Simulation summary

| Crystal | Symmetry | Case | Method | Remark | Result |
|---|---|---|---|---|---|
| Sc5RhPd4 | P4/mmm | +2% biaxial strain in the (100) plane, other dimensions held | DFT-PBEsol | - | electronic density of states near the Fermi level (within about 0.2 eV) 0.655 states/eV per atom; half-trace of the in-plane stress tensor (compression negative) 5.213 GPa |
| C8H9NSe | P-1 | at 1.5 GPa | HSE06+D3(BJ) | - | theoretical E$_{gap}$ 2.78 eV |
| delafossite silver indium oxide | - | - | SevenNet-l3i5 (machine-learned potential) | - | compression modulus 111 GPa |
| monoclinic Fe$_2$PdPt$_6$ | C2/m | - | DFT (r2SCAN) | - | volume 14.7 Å^3/atom |
| cubic CoGeNi$_2$ | F$\bar{4}$3m | - | DFT-PBEsol | - | volume 11.0 Å^3/atom |
| monoclinic LiLu$_2$NbO$_6$ | P2$_1$/c | +1.6% (010) biaxial strain, out-of-plane dimension fixed | r²SCAN+SOC | - | strain energy per atom 4.016 meV atom⁻¹; half-trace of the in-plane stress tensor (compression negative) 3.347 GPa |
| NaAgMnH6 | F-43m | - | rSCAN | - | magnetization M 0.33 μB per atom |
| hexagonal Ba$_6$BiCdSb | P$\bar{6}$ | - | DFT-PBEsol | - | volume 41.9 Å^3/atom |
| P2S3 | P21/m | - | rev-vdW-DF2 | doubtful: so small a gap may close between the k-points | optical transition energy (median) 1.541 eV |
| AgZnGaS3 | Cm | - | hybrid DFT (HSE06) | - | effective mass of electrons 0.20 mₑ |
| beta-MoB | Cmcm | +0.8% uniaxial strain along [010] | hybrid DFT (HSE06) | - | strain energy per atom 0.845 meV atom⁻¹; tension-positive uniaxial stress 3.655 GPa |
| Cd2HgTe3 | P3m1 | - | DFT (LDA) | - | volume 32.8 Å^3/atom |
| Rb3CoH6 | Fm-3m | - | DFT (r2SCAN) | - | theoretical E$_{gap}$ 2.52 eV |
| rhombohedral Cd$_4$Hg$_3$S$_6$Se | R3m | - | DFT (r2SCAN) | - | theoretical E$_{gap}$ 0.37 eV |
| Cd2Hg4S3Se3 | P3m1 | - | hybrid DFT (HSE06) | - | theoretical minimum vertical band gap 0.414 eV; hole eff. mass (directional harmonic avg.) 0.163 mₑ |
| Cs2Na2HfSe4 | C222 | - | DFT-PBEsol | - | enthalpy of formation -1.23 eV atom⁻¹ |
| Mn4Pd4Pt5 | I4/m | - | vdW-DF-cx+SOC | - | electronic density of states near the Fermi level (within about 0.4 eV) 0.900 states/eV per atom; largest atomic spin magnetic moment 3.638 μ_B; highest atom-resolved orbital moment m$_L$ in absolute value 0.037 μ_B |
| orthorhombic BaN$_3$Ru | Pmc2$_1$ | - | PBEsol+DMFT | - | largest paramagnetic-state d-shell local moment at long times 0.099 μ_B; maximum short-time (τ = 0) d-shell moment 1.539 μ_B; mass enhancement m*/m 1.120 |
| C11b AlCr$_2$ | - | under an applied pressure of 4 GPa | hybrid DFT (HSE06) | - | theoretical E$_{gap}$ 0.00 eV |
| rhombohedral Bi$_2$CaO$_6$Ti | R3 | - | SevenNet-0 (machine-learned potential) | - | elastic tensor component C$_{44}$ 28.07 GPa; ν$_{VRH}$ 0.323; longitudinal wave speed c$_L$ in a polycrystal 4.024 km/s; polycrystalline shear wave velocity 2.056 km/s; Debye characteristic temperature from elastic data 281.2 K |
| orthorhombic IrNb$_2$O$_8$Ru | Imm2 | +1.5% (001) biaxial strain, out-of-plane dimension fixed | DFT-PBEsol | - | electronic density of states near the Fermi level (within about 0.4 eV) 0.315 states/eV per atom; electron spin polarization in an energy window around E$_F$ -21.91 %; largest atomic spin magnetic moment 0.558 μ_B; strain energy per atom 8.344 meV atom⁻¹; half-trace of the in-plane stress tensor (compression negative) 8.260 GPa |
| monoclinic Ag$_2$Al$_5$Cu$_2$Rh | Cm | - | DFT (r2SCAN) | - | volume 15.4 Å^3/atom |
| orthorhombic AlMg$_5$Ni$_6$ | Immm | - | MACE-MPA-0 (machine-learned potential) | - | min. optical phonon freq. at Γ (imag. as negative) 81.20 cm^-1 |
| RbLiHfF6 | P312 | - | r²SCANh | - | theoretical minimum vertical band gap 9.292 eV |